GaAl$_{2}$As$_{3}$(001) surface in Immm, 22.4 Å thick film by r²SCAN -> electronic DOS in a window of about ±0.2 eV centered on the Fermi energy 0.408 states/eV per atom
hexagonal close-packed rhenium(11-20) surface, 6.9 Å thick film by PBE -> electronic DOS in a window of about ±0.2 eV centered on the Fermi energy 0.994 states/eV per atom
Pb$_{3}$GeSn$_{2}$ in Imm2 by PBE+D3(BJ) -> electronic DOS in a window of about ±0.2 eV centered on the Fermi energy 0.187 states/eV per atom
CaF2-type nickel disilicide(110) surface, 3.8 Å thick film by PBEsol (remark: doubtful) -> electronic DOS in a window of about ±0.2 eV centered on the Fermi energy 0.284 states/eV per atom
WRuO4, (010) film, about 14 Å thick ({110} on the underlying tetragonal axes) by PBE -> electronic DOS in a window of about ±0.2 eV centered on the Fermi energy 0.413 states/eV per atom
Tl$_{2}$WCl$_{6}$(111) surface in Fm-3m, 11.6 Å thick film by r2SCAN+SOC -> electronic DOS in a window of about ±0.2 eV centered on the Fermi energy 1.085 states/eV per atom
OsO2 in P42/mnm, (001) surface, 8.0 Å film by LDA -> electronic DOS in a window of about ±0.2 eV centered on the Fermi energy 0.462 states/eV per atom
MnHgSSe in P3m1 by PBEsol (remark: doubtful) -> electronic DOS in a window of about ±0.2 eV centered on the Fermi energy 0.074 states/eV per atom, spin polarization near the Fermi level 24.21 %
L12 HfRh$_{3}$(111) surface, 11.2 Å thick film by r²SCAN -> electronic DOS in a window of about ±0.2 eV centered on the Fermi energy 0.932 states/eV per atom
nickel (Ni), (11-20) thin film, around 8 angstroms thick, outermost nickel swapped out for iron by PBE -> electronic DOS in a window of about ±0.2 eV centered on the Fermi energy 1.319 states/eV per atom, spin polarization near the Fermi level -66.29 %, largest local spin magnetic moment μ$_{spin}$ 2.947 Bohr magnetons
HfZrCN in P4/mmm by RPBE -> electronic DOS in a window of about ±0.2 eV centered on the Fermi energy 0.237 states/eV per atom, avg. Fermi velocity v$_{F}$ 8.490 10⁵ m/s
Si$_{2}$CGe(110) surface in Pmn2$_{1}$, 9.2 Å thick film by rSCAN -> electronic DOS in a window of about ±0.2 eV centered on the Fermi energy 0.179 states/eV per atom
barium cuprate (BaCuO$_{2}$) in Cmcm, (001) surface plane, 6.0 Å thick film by PBEsol -> electronic DOS in a window of about ±0.2 eV centered on the Fermi energy 0.897 states/eV per atom
vanadium disilicide (VSi$_{2}$) in Fddd, (001) surface plane, 6.2 Å thick film by PBEsol -> electronic DOS in a window of about ±0.2 eV centered on the Fermi energy 1.052 states/eV per atom
platinum digermanide (PtGe$_{2}$) in Pnnm, (010) surface plane, 15.5 Å thick film by PBEsol -> electronic DOS in a window of about ±0.2 eV centered on the Fermi energy 0.442 states/eV per atom
CsCl-type iron rhodium(110) surface, 10.5 Å thick film by PW91 -> electronic DOS in a window of about ±0.2 eV centered on the Fermi energy 0.898 states/eV per atom, spin polarization near the Fermi level -62.67 %, largest local spin magnetic moment μ$_{spin}$ 3.213 Bohr magnetons
HfZrSe2Te2 in Pm, sheet, 2 layers by PBE+D3(BJ) (remark: doubtful: the k-mesh, or the interpolation on it, may be too coarse) -> electronic DOS in a window of about ±0.2 eV centered on the Fermi energy 0.201 states/eV per atom
PdAu(110) surface in Pm-3m, 6.8 Å thick film by LDA (remark: doubtful) -> electronic DOS in a window of about ±0.2 eV centered on the Fermi energy 0.798 states/eV per atom
TiB in Pnma, (001) surface, 9.0 Å film by PBE -> electronic DOS in a window of about ±0.2 eV centered on the Fermi energy 0.718 states/eV per atom
TiVSi$_{4}$(110) surface in F222, 4.1 Å thick film by PBE -> electronic DOS in a window of about ±0.2 eV centered on the Fermi energy 0.700 states/eV per atom
K2NiF4-type Ba2RuO4 in I4/mmm by LDA -> electronic DOS in a window of about ±0.2 eV centered on the Fermi energy 0.562 states/eV per atom
cobalt(II) iodide (CoI$_{2}$) in P-3m1, two-dimensional crystal, 1 ML by rev-vdW-DF2 -> electronic DOS in a window of about ±0.2 eV centered on the Fermi energy 0.874 states/eV per atom, spin polarization near the Fermi level 99.10 %, largest local spin magnetic moment μ$_{spin}$ 0.893 Bohr magnetons
ZrTiSi2 in Pmn21, (100) surface, 3.7 Å film by PBEsol -> electronic DOS in a window of about ±0.2 eV centered on the Fermi energy 0.732 states/eV per atom
copper (Cu), (110) thin film, around 10 angstroms thick, outermost copper swapped out for rhodium by PBEsol -> electronic DOS in a window of about ±0.2 eV centered on the Fermi energy 0.877 states/eV per atom
Cu$_{3}$Sn(0001) surface in P6$_{3}$/mmc, 4.2 Å thick film by PBEsol -> electronic DOS in a window of about ±0.2 eV centered on the Fermi energy 0.481 states/eV per atom
MgW in Cmmm by PBEsol -> electronic DOS in a window of about ±0.2 eV centered on the Fermi energy 0.588 states/eV per atom
TiMoN(100) surface in Imma, 8.3 Å thick film by optB88-vdW -> electronic DOS in a window of about ±0.2 eV centered on the Fermi energy 0.662 states/eV per atom
cupric oxide (CuO) in P4$_{2}$/mmc, (101) surface plane, 10.1 Å thick film by LDA+U -> electronic DOS in a window of about ±0.2 eV centered on the Fermi energy 0.506 states/eV per atom
NbRu$_{2}$Al in P4/mmm by PW91 -> electronic DOS in a window of about ±0.2 eV centered on the Fermi energy 0.327 states/eV per atom
ordered Hf$_{0.5}$Zr$_{0.5}$S$_{1.5}$Te$_{0.5}$ in Cm by rVV10 -> electronic DOS in a window of about ±0.2 eV centered on the Fermi energy 0.108 states/eV per atom
WGeSi(100) surface in I4mm, 8.2 Å thick film by WC -> electronic DOS in a window of about ±0.2 eV centered on the Fermi energy 0.553 states/eV per atom
NbW2Mo3 in Cmm2, (010) surface, 4.5 Å film by PBE -> electronic DOS in a window of about ±0.2 eV centered on the Fermi energy 1.089 states/eV per atom